Calculated properties

## elementary step CCHCCHO* + * → CCHCCO* + H* on Ru(101̄1)
optB88-vdW//rev-vdW-DF2 results
remark: not checked against measurements
surface reaction energy ΔE, each adsorbate in its own cell: -0.01 eV

## the reaction H2O* + I* → HI* + OH* on Co(0001)
optB88-vdW//rev-vdW-DF2 results
remark: not checked against measurements
surface reaction energy ΔE, each adsorbate in its own cell: 1.39 eV

## reaction Rh(cod)(Cp)* → Rh(cyclo[CH2CH2CHCHCH2CHCHCH])(Cp)* + H* on Rh(111), cod: 1,5-cyclooctadiene
optB88-vdW//rev-vdW-DF2 results
remark: this method puts whole depositions too far uphill; a bond is so stretched that an adsorbate may be little more than its pieces
surface reaction energy ΔE, each adsorbate in its own cell: -1.47 eV

## non-crystalline Al₂O₃ with 7.2 surface OH groups per square nanometer, reaction Mo(CO)6 → Mo(CO)5* + CO at a full inhibitor layer of trichloro(propyl)silane (bound by Si(nPr)Cl3 + H* → SiC3H7Cl2* + HCl; 2.7 per nm²), less one molecule per cell,, A = 1.11 nm² per cell
r²SCAN+rVV10 results
remark: not checked against measurements; one patch of a glass that a learned potential made; the slab has a lower form
ΔE_rxn (separated reactants → adsorbed products): 0.10 eV

## (001)-(2×1) surface of Si₀.₂₅Ge₀.₇₅, hydrogen-terminated away from the reaction site, reaction Cl* + H* → HCl(g) (recombinative desorption) at the two atoms of one dimer (Si-Cl and Si-H), A = 2.51 nm² per surface cell
HSE06-D3(BJ)//r²SCAN+rVV10 results
remark: not checked against measurements; one random arrangement of the alloy
ΔE to the non-interacting products (reaction energy): 2.96 eV
energy of reaction to the adsorbed products (desorption not included): 2.63 eV
E_des (product): 0.32 eV

## AlN(0001), with NH2 on three in four of the top Al atoms and NH3 on the rest, reaction N-H* + Mo(NtBu)2(NMe2)2 → N-Mo(NtBu)2(NMe2)* + HNMe2 (Mo(NtBu)2(NMe2)2 = bis(tert-butylimido)bis(dimethylamido)molybdenum), 1.00 nm² cell
r²SCAN+rVV10 results
remark: not checked against measurements; the gaseous product is hardly bound there; the polar slab has an unscreened field
ΔE_rxn (separated reactants → adsorbed products): 0.23 eV

## W(110) (clean surface), reaction HfCp(NMe2)3 → C11H22HfN3* + H* (by C-H scission; HfCp(NMe2)3 = (cyclopentadienyl)tris(dimethylamido)hafnium) at a full inhibitor layer of trimethoxy(phenyl)silane (bound by SiPh(OMe)3 → SiC9H13O3* + ½ H2; 1.3 per nm²), A = 1.48 nm² per cell
optB88-vdW//r²SCAN+rVV10 results
remark: not checked against measurements; other bonds change too
ΔE_rxn (separated reactants → adsorbed products): -1.57 eV

## elementary step SiH₂OC(CH₃)(CHC(CH₃)(O))* → SiHOC(CH₃)(CHC(CH₃)(O))* + H* over the Mo(111) slab
r²SCAN+rVV10//rev-vdW-DF2 results
remark: not checked against measurements
surface reaction energy ΔE, each adsorbate in its own cell: -0.23 eV

## the reaction Al(CH2CHCH2)Cl2* → AlCl2* + CH2CHCH2* on Al/Ni-terminated NiAl(110)
r²SCAN+rVV10//rev-vdW-DF2 results
remark: this method puts whole depositions too far uphill
surface reaction energy ΔE, each adsorbate in its own cell: 0.04 eV

## non-crystalline SiOCN with 11 atom % H (represented by Si₄₀O₄₀N₁₈C₁₀H₁₄), reaction Si-C + HF → Si-F + H-C of one molecule with one Si-C bond, single representative site, bond length 1.86 Å, nearest neighbors 2 O, 1 N and 1 C for the attacked Si and 2 H and 2 Si for the leaving C, whose other bonds lie at 109°, 110° and 112° to the breaking bond
r²SCAN+rVV10 results
remark: this method missed its lab check on reaction energies; the glass is a bond-switching model
product-state energy with the free molecule plus empty glass as the zero of energy (negative = more stable): -0.74 eV

## unpassivated β-Si₃N₄(0001), reaction HfCl3* → HfCl2* + Cl* (further dissociation; following HfCl4 → HfCl3* + Cl*; the grafted Hf is bonded to three N of the surface), A = 1.50 nm² per surface cell
RPBE//r²SCAN+rVV10 results
remark: not checked against measurements
reaction energy (ΔE_rxn): 0.67 eV

## α-cristobalite SiO2(101) with 4.9 single silanols per nm², reaction Ga-O-H* + Hf(NMe2)4 → Ga-O-Hf(NMe2)3* + HNMe2 (next cycle's ligand exchange; following O-H* + GaMe3 → O-GaMe2* + CH4 and then O-GaMe2* + H2O → O-GaMe(OH)* + CH4 and then O-GaMe(OH)* + H2O → O-Ga(OH)2* + CH4; the grafted Ga is bonded to one O and one OH of the surface), 1.63 nm² cell
ωB97M-V//r²SCAN+rVV10 results
remark: not checked against measurements
best-site reaction energy including product desorption, from separated reactants to separated products (best of the sites found): -1.68 eV

## reaction Sc(Me-amd)2* + H* → Sc(Me-amd)* + HMe-amd* on Al/Sc-terminated Al3Sc(111), HMe-amd: N,N'-dimethylacetamidine, Me-amd: N,N'-dimethylacetamidinate
rev-vdW-DF2 results
remark: this method puts whole depositions too far uphill
surface reaction energy ΔE, each adsorbate in its own cell: 1.11 eV

## amorphous ZrO2, reaction Zr-O + HCl → Zr-Cl + H-O of one molecule with one Zr-O bond, mean over 3 typical bonds
r²SCAN+rVV10 results
remark: this method missed its lab check on reaction energies; a learned potential made the glass; the search is unsure in glasses with a metal; many such bonds gave no path; at some sites the attacked bond doesn't fully break; at some sites it includes a lasting rearrangement of the glass
product-state energy with the free molecule plus empty glass as the zero of energy (negative = more stable): 1.04 eV

## BCl* + * → B* + Cl* on Ir(111), with * a surface site
r²SCAN+rVV10//rev-vdW-DF2 results
remark: not checked against measurements
surface reaction energy ΔE, each adsorbate in its own cell: 0.45 eV

## reaction NiCl2* + SiI3* → NiCl* + SiClI3* on Ni-terminated δ-Ni2Si(100) (axes b < a < c)
rev-vdW-DF2 results
remark: this method puts whole depositions too far uphill
surface reaction energy ΔE, each adsorbate in its own cell: 1.29 eV

## elementary step *CH₂C(O)CHC(CH₂)O → *CH₂CCHC(CH₂)O + *O on the Ni/Si-terminated (010) facet of NiSi in the cell setting with b < a < c
RPBE//rev-vdW-DF2 results
remark: not checked against measurements
surface reaction energy ΔE, each adsorbate in its own cell: -0.63 eV

## CCCC(a) → 2 C2(a) over the Co/Si-terminated CoSi(100) facet
RPBE//rev-vdW-DF2 results
remark: not checked against measurements
surface reaction energy ΔE, each adsorbate in its own cell: -0.04 eV

## pristine TiN(100), reaction Mo(NtBu)2(NMe2)2 → C12H29MoN4* + H* (by C-H scission, with the H going to the surface's N; Mo(NtBu)2(NMe2)2 = bis(tert-butylimido)bis(dimethylamido)molybdenum), A = 1.78 nm² per cell
r²SCAN+rVV10 results
remark: not checked against measurements; other bonds change too; the product is barely a minimum
ΔE_rxn (separated reactants → adsorbed products): -2.49 eV

## AlHI(ads) → AlH(ads) + I(ads) on Al-terminated θ-phase CuAl₂(001)
optB88-vdW//rev-vdW-DF2 results
remark: this method puts whole depositions too far uphill
surface reaction energy ΔE, each adsorbate in its own cell: -0.03 eV

## Br loss from SiBrCl₃* to give SiCl₃* and Br* on the Si-terminated (210) facet of TiSi (axis convention b < c < a)
r²SCAN+rVV10//rev-vdW-DF2 results
remark: not checked against measurements
surface reaction energy ΔE, each adsorbate in its own cell: -1.63 eV

## surface reaction CCHCHCCHC_ads → CCHCHC_ads + CHC_ads over Ni(111)
r²SCAN+rVV10//rev-vdW-DF2 results
remark: not checked against measurements
surface reaction energy ΔE, each adsorbate in its own cell: 0.06 eV

## the reaction HCN* → CH* + N* on Mo/N-terminated β-Mo2N(001)
rev-vdW-DF2 results
remark: not checked against measurements
surface reaction energy ΔE, each adsorbate in its own cell: -0.95 eV

## CH₃CH(O)CHN(CH₂)CH₂(a) → CH₃CHCHN(CH₂)CH₂(a) + O(a) on the Si-terminated (111) face of NiSi₂
r²SCAN+rVV10//rev-vdW-DF2 results
remark: not checked against measurements
surface reaction energy ΔE, each adsorbate in its own cell: 0.13 eV

## Si(001) 2×1 surface without co-adsorbates, reaction Ga(C2H5)2* → GaC2H5* + H* + C2H4(g) (β-hydride elimination; the group's β H atom goes to a surface Si atom that is three or more bonds from its site) at the two atoms of one dimer (Si-Ga(C2H5)2 and Si-H), A = 2.36 nm² per surface cell
r²SCAN+rVV10 results
remark: not checked against measurements; the initial surface has a lower form; the surface rearranged as it relaxed
ΔE to the non-interacting products (reaction energy): -0.05 eV
energy of reaction to the adsorbed products (desorption not included): -0.50 eV

## AlCl₃F(a) → AlCl₃(a) + F(a) on the Al-terminated (110) face of Al₃Ti
rev-vdW-DF2 results
remark: this method puts whole depositions too far uphill
surface reaction energy ΔE, each adsorbate in its own cell: -0.02 eV

## 2×1-reconstructed Si₀.₅Ge₀.₅(100) surface, one F per dimer atom, etch step (*Si)GeF3 + *Si-F → *Si + *Si + GeF4(g) (GeF4 leaving, with a neighbour's F; once the site has reacted with 2 F2), bonded neighbors of one Ge in the initial state: F (1.70 Å), F (1.74 Å), F (1.75 Å), Si (2.38 Å), lateral cell area 1.22 nm²
r²SCAN+rVV10 results
remark: not checked against measurements; one random arrangement of the alloy; other bonds change too
ΔE_rxn before desorption of the products: 2.09 eV

## reaction Hf(N(CH3)2)2(NH2)* → Hf(N(CH3)2)2(NH)* + H* on Hf/N-terminated HfN(100)
r²SCAN+rVV10//rev-vdW-DF2 results
remark: this method puts whole depositions too far uphill; the program warned about an electronic state
surface reaction energy ΔE, each adsorbate in its own cell: -0.82 eV

## Pt(111) with its terrace covered by 3.7 F per nm², etch step *PtF + *F → PtF2(g) (the Pt is an adatom, and takes F from the terrace), surface area of 1.07 nm² per cell
r²SCAN+rVV10 results
remark: not checked against measurements; its electronic state is in doubt
ΔE_rxn with the product adsorbed in its lowest-energy form found: -0.41 eV

## OH-covered Cu₂O(100) (5.6 bridging OH per nm²), a model for native Cu oxide, reaction [C5H7O2]* + Hf(NMe2)4 → NMe2* + [C5H7O2]Hf(NMe2)3* (Hf(NMe2)4 = tetrakis(dimethylamido)hafnium) at a full inhibitor layer of acetylacetone (enol) (bound by Hacac + OH* → C5H7O2* + H2O; 2.8 per nm²), A = 1.43 nm² per cell
HSE06-D3(BJ)//r²SCAN+rVV10 results
remark: not checked against measurements; a surface atom is drawn up, over an unknown barrier; in the adsorbed product the ligand only bridges to the surface
ΔE_rxn (separated reactants → adsorbed products): 0.24 eV

## cleavage of CH₃NH₂* into CH₃* and NH₂* on PtSi(011) terminated by Si (axis convention b < a < c)
rev-vdW-DF2 results
remark: not checked against measurements
surface reaction energy ΔE, each adsorbate in its own cell: -1.25 eV

## CH₃CH* + O* -> CH₃C* + OH* on Cu (111)
optB88-vdW//rev-vdW-DF2 results
remark: not checked against measurements
surface reaction energy ΔE, each adsorbate in its own cell: -0.37 eV